Calculated properties

## CaV2O6 (P-31m)
PBEsol results
reciprocal of the direction-averaged inverse hole effective mass: 1.421 m0

## Cd₃SSe₆Zn₄ (Cm), +1.5% [010] uniaxial strain, lateral dimensions fixed
PBEsol results
reciprocal of the direction-averaged inverse hole effective mass: 0.213 m0
E_strain: 1.296 meV per atom
uniaxial tensile stress (negative in compression): 1.363 GPa

## Rb₈SSeTe₂ (P2/m)
PBEsol results
remark: doubtful
reciprocal of the direction-averaged inverse hole effective mass: 2.395 m0

## C₅H₅FBrN (P2₁/m), at 6 GPa
rVV10 results
reciprocal of the direction-averaged inverse hole effective mass: 1.930 m0

## orthorhombic bismuth trisulfide, (100) biaxial strain, ε = -1.5%
LDA results
reciprocal of the direction-averaged inverse hole effective mass: 0.801 m0

## HfO₈SiTi₂ (Immm)
PBEsol results
reciprocal of the direction-averaged inverse hole effective mass: 1.774 m0

## C₁₆H₈N₂ (P1̄), at 1 GPa
rVV10 results
reciprocal of the direction-averaged inverse hole effective mass: 2.352 m0

## BeHg₄S₂Se₄Zn (Cm)
r2SCAN results
reciprocal of the direction-averaged inverse hole effective mass: 0.147 m0

## CaCdHP (P6₃mc)
GLLB-SC results
reciprocal of the direction-averaged inverse hole effective mass: 0.652 m0

## Ga₂O₅Si (Pnma), at 9 GPa
PBEsol results
reciprocal of the direction-averaged inverse hole effective mass: 3.237 m0

## tetragonal CHN
PBEsol+D3 results
remark: doubtful
reciprocal of the direction-averaged inverse hole effective mass: 3.168 m0

## C₉Fe₃O₉Te₂ (P1̄), at 1.5 GPa
r2SCAN+rVV10+SOC results
remark: doubtful
reciprocal of the direction-averaged inverse hole effective mass: 7.018 m0

## silver(I) dicyanamide (Pnma), at 4 GPa
r2SCAN results
reciprocal of the direction-averaged inverse hole effective mass: 2.336 m0

## O₆ScY₃ (R3), [0001] axis strained uniaxially by +0.8%
HSE06 results
remark: doubtful
reciprocal of the direction-averaged inverse hole effective mass: 2.445 m0

## Hg₃S₄Sn (P4̄3m), (001) biaxial strain, ε = +1%
PBEsol results
remark: doubtful: the gap is so narrow that the bands may be inverted
reciprocal of the direction-averaged inverse hole effective mass: 0.975 m0

## Ca₂HfO₄ (I4/mmm)
PBEsol results
reciprocal of the direction-averaged inverse hole effective mass: 1.361 m0